{"compound": "α-cristobalite SiO2(101) with 4.9 single silanols per nm²", "system": "band of the bend of OH bonded to Si (the lower in wavenumber of 2 such; one mode per cell) at the reacting site after the step O-HfI3* + H2S → O-HfI2(SH)* + HI (earlier: HfI4 binds at O-H and loses I as HI), 1.6 nm² cell", "method": "rev-vdW-DF2", "remark": "not checked against measurements; the product may have lower forms", "IR intensity per cell with the field normal to the surface [km/mol]": 79}
{"compound": "β-Si3N4(0001) with 6.0 NH2 and 6.0 NH per nm²", "system": "band of the rock of NH2 bonded to Si (the lower in wavenumber of 2 such; 2 modes per cell) at the reacting site after the step Ru(dmbd)(CO)3 → Ru(dmbd)(CO)2* + CO (dmbd = 2,3-dimethylbutadiene), 1.5 nm² cell", "method": "GGA-PBEsol", "remark": "not checked against measurements; the product may have lower forms", "IR intensity per cell with the field normal to the surface [km/mol]": 2.1}
{"compound": "silicon (001) (clean, 2x1 reconstruction)", "system": "band of the scissor of SnH2 bonded to Ge (one mode per cell) at the reacting site after the step SnH4(g) → SnH3* + H* (at neighbouring atoms of two dimers in one row (bare Si and bare Ge)), 2.4 nm² cell", "method": "r2SCAN+rVV10", "remark": "not checked against measurements; the product may have lower forms", "IR intensity per cell with the field normal to the surface [km/mol]": 62}